DFT results

NaPt (P$\bar{6}$m2, #187)
functional: r2SCAN
bulk elastic modulus: 103 GPa

Pd$_7$Se$_6$ (P4/mmm, #123)
functional: r2SCAN
bulk elastic modulus: 98 GPa